DFT results

Q: What does DFT-r2SCAN give for GdPd2Si2 in Fmmm, orthorhombic?
A: The K_0 is 139 GPa.

Q: What does DFT-r2SCAN give for a neutral N vacancy (site 2 of 3) in Ti7CN6 in C2/m, monoclinic (supercell size: 42 atoms)?
A: The average outward relaxation of the first-neighbor shell around the defect is 0.084 Å and the displacement d_max of the most displaced host atom is 0.093 Å.

Task: estimate the DFT-r2SCAN result for the (100) surface of HfVGe in P4/nmm (7.3 Å film).
Answer: surface energy σ 2.6 J m-2

Task: estimate the vdW-DF-C09 result for Ti2Sn in P63/mmc, hexagonal.
Answer: density of electronic states g(E) within roughly 0.4 eV on either side of the Fermi level 0.921 states/eV per atom

Task: estimate the DFT (LDA) result for Rb2MgFeH6 in P-3m1, trigonal (remark: doubtful: it includes the strain energy of another functional's geometry).
Answer: formation energy per atom -0.4 eV atom⁻¹

Task: estimate the DFT-PBEsol result for In6P4SbAs in C222, orthorhombic.
Answer: polycrystalline longitudinal sound velocity 4.332 km s⁻¹, v_t (polycrystal) 2.330 km s⁻¹ and Debye temperature (elastic) 257.4 K

Q: What does MS-B86bl give for the (1 1 0) surface plane of Pt2Pd in I4/mmm, tetragonal (5.9 Å thick layer) (remark: doubtful: it includes the strain energy of another functional's geometry)?
A: The surface energy σ is 2.0 J m-2.

Q: What does r2SCAN+D3(BJ) give for a substitutional P impurity at the S site (site 3 of 3) in TaW2S5Se in Cm, monoclinic (5% P-doped)?
A: The a-axis lattice constant is 5.625 Å, the cell length b is 9.771 Å, the cell length c is 6.383 Å, the mean dopant–neighbour distance over the 3 closest atoms is 2.422 Å and the atomic volume change ΔΩ/Ω_0 is -0.413 %.

Task: estimate the DFT-HSE06 result for Cs2SnBr3ClI2 in Fmm2, orthorhombic.
Answer: V/N 41 Å^3/atom

Task: estimate the DFT (LDA) result for Pt2CuIn4 in R-3m, rhombohedral.
Answer: density of electronic states g(E) within roughly 0.2 eV on either side of the Fermi level 0.444 states/eV per atom

Q: What does DFT-PBEsol give for ScCr2Te4 in C2/m, monoclinic?
A: The a-axis lattice constant is 14.49 Å, the cell length b is 3.941 Å, the cell length c is 6.976 Å, the crystal density is 6.268 g/cm³, the avg. NN distance r_NN is 2.732 Å and the angle between the a and c axes of the conventional cell is 118.7 °.

Q: What does HISS+SOC give for a (010) thin film of Rb2AgNbS4 (~14 Å thick, outermost S replaced by O)?
A: The VBM depth below vacuum is 5.4 eV.

Task: estimate the DFT-r2SCAN result for the (110) surface of Heusler ZrNi2Ga in Fm-3m (8.5 Å film).
Answer: density of electronic states g(E) within roughly 0.2 eV on either side of the Fermi level 0.560 states/eV per atom

Q: What does DFT-PBEsol give for a (101) film of RhAuIn4 (about 7 Å thick ({111} on the underlying cubic axes), with Tl for the outermost In) (remark: doubtful)?
A: The density of electronic states g(E) within roughly 0.2 eV on either side of the Fermi level is 0.543 states/eV per atom.

Task: estimate the DFT-PBEsol result for the (1 0 0) surface plane of TiTa8 in I4/mmm, tetragonal (14.7 Å thick layer).
Answer: calculated electronic band gap 0.0 eV

Task: estimate the DFT-HSE06 result for a neutral In-on-Sn antisite defect in Y2In5Sn in Pbam, orthorhombic (32 atoms per supercell, pure elements as reference) (remark: doubtful: it includes the strain energy of another functional's geometry).
Answer: E_form 0.0 eV